Calculated properties

r2SCAN gives the (010) surface plane of triclinic La₂CP [#1] (terminated by 2 La, with CP beneath and, on the other side, P-terminated, with La beneath) an average surface energy of the two slab faces of 0.90 J/m² and a mean surface stress (fxx + fyy)/2 (tension positive) of 0.7 N/m.

HSE06 gives the point defect V(Hf) in orthorhombic HfO₂ [#29] (remark: v_Hf(0) can rearrange into a lower defect; the host may rearrange around v_Hf(0); v_Hf can rearrange into a lower defect) a total magnetisation (charge state 0) of 0 μ_B.

r²SCAN+rVV10 with HSE06 band edges gives the point defect V(Se) in triclinic Ba₂YAlSe₅ [#2] (2i site at (0.01, 0.76, 0.51), under the growth conditions most favorable for the defect) (remark: further charges may be stable) an E_form at the VBM (q = +2) of -1.38 eV, an E_form at the VBM (q = +1) of -0.10 eV and an E_form at the VBM (q = 0) of 1.31 eV.

r²SCAN with HSE06 band edges gives the point defect V(O) in trigonal Mg₂CdO₃ [#164] (crystallographic site 2d, x/a = 1/3, y/b = 2/3, z/c = 0.81) (remark: further charges may be stable) an E_ZPL (hole capture, initial charge +1) of 2.08 eV, a relaxation energy for hole capture in charge state +1 of 0.80 eV, a ⟨ħω⟩ (h⁺ capture, initial q = +1) of 48 meV, a lower limit of the Huang-Rhys parameter for hole capture at q = +1 of 16.6, a classical activation energy for non-radiative capture of a hole by the defect with charge +1 of 0.51 eV and a peak emission energy Eem for hole capture at charge +1 (if radiative) of 1.28 eV.

HSE06 predicts that P hopping between interstitial positions in bixbyite Y₂O₃ (+5 charge state) (remark: r2SCAN's barrier changed by -0.50 eV from the smaller supercell to the larger, so it may not be converged in the cell's size) has a three-dimensional migration energy of 2.65 eV.

r²SCAN+rVV10 predicts that the (101) surface plane of orthorhombic Ag₂CrTe₄ [#74] (terminated by a half layer of Cr, with Ag beneath) has a work function of 5.19 eV.

r2SCAN predicts that the (100) surface of SrPdGe3 [I4mm] (ending in SrPdGe3 over SrPdGe3) has a scalar surface stress ½ Tr f (positive if tensile) of 1.4 N/m.

r²SCAN+rVV10 predicts that the (001) surface plane of monoclinic Si₂NCl₅ [#14] (Cl-terminated, with Cl, Cl, Si and N beneath) has an outward shift δz of outer Cl atoms with respect to mid-slab of 0.04 Å.

r²SCAN+rVV10 predicts that a random solid solution of CdMgSe (Cd content 11.4%) [#186] has a ⟨dNN(Cd–Se)⟩ of 2.64 Å and a ⟨dNN(Mg–Se)⟩ of 2.57 Å.

r2SCAN predicts that the Li(Ga)-C(O) associate in beta-Ga₂O₃ [#12] (remark: C_O–Li_Ga(+4) has rearranged away from the named sites) has a metastable (3+/4+) thermodynamic transition level above the valence band edge of 2.27 eV.

r²SCAN+rVV10 with HSE06 band edges gives the point defect V(Ge) in orthorhombic Hg₂GeO₄ [#70] (remark: further charges may be stable) a number of unpaired electrons (q = +3) of 1, a number of unpaired electrons (q = +1) of 1, a number of unpaired electrons (q = 0) of 0.00, a number of unpaired electrons (q = -1) of 1 and a number of unpaired electrons (q = -2) of 0.00.

r2SCAN predicts that the (10-10) surface of Sr4Nb2O9 [P63/m] (ending in 2 Sr (out of Sr2Nb2) over 2 O, O, O, 2 Nb (out of Sr2Nb2) and 2 O) has a surface formation energy of 1.00 J/m².

r2SCAN gives the (101) surface plane of tetragonal NdMnPO [#129] (P-terminated, with MnO beneath, from the bulk band edges) (remark: 4f levels left out) an electron affinity (EA) of 3.77 eV.

r2SCAN predicts that a dilute Y dopant in cubic SrPtGe [#198] (remark: it replaces Sr; with a chemical potential of -1.69 eV for the replaced atom) has a heat of solution with respect to the pure elemental solute of -1.48 eV.

r²SCAN with HSE06 band edges predicts that the point defect Ni(Zr) in triclinic La₄Zr₃O₁₂ [#1] (site at 0.84 0.7 0.46, multiplicity 1, Wyckoff letter a) has a (3-/2-) thermodynamic transition level above the valence band edge of 3.96 eV, a (3-/2-) thermodynamic transition level below the conduction band edge of 1.51 eV, a (4-/3-) thermodynamic transition level above the valence band edge of 4.80 eV and a (4-/3-) thermodynamic transition level below the conduction band edge of 0.67 eV.

r2SCAN predicts that the (100) surface plane of sulvanite (Cu₃VS₄) (terminated by a half layer of Cu, with 2 S beneath) has a depth of empty surface states below the conduction band minimum of 0.25 eV and a scalar surface stress ½ Tr f (positive if tensile) of 0.0 N/m.